{"compound": "Ba3NbFe2S9", "space_group": "P-3m1", "method": "DFT-PBEsol", "lowest optical phonon at the zone centre (negative if imaginary) [cm⁻¹]": 38.76}
{"compound": "body-centered tetragonal NbO2", "space_group": "I41/a", "system": "+3.6% shear strain between [001] and [110]", "method": "MACE-MPA-0 (machine-learned potential)", "lowest optical phonon at the zone centre (negative if imaginary) [cm⁻¹]": 67.43}
{"compound": "BiNbO6Sr2", "space_group": "C2/m", "method": "DFT-PBEsol", "lowest optical phonon at the zone centre (negative if imaginary) [cm⁻¹]": -49.00}
{"compound": "MoN4Zr4", "space_group": "I4/m", "method": "PET-OMAD-S (machine-learned potential)", "lowest optical phonon at the zone centre (negative if imaginary) [cm⁻¹]": 124.4}